Simulation summary

HSE predicts that tetragonal NiRh₂Ti (P4/mmm) has a lowest optical phonon frequency at Γ (imaginary shown as negative) of 175.3 cm⁻¹.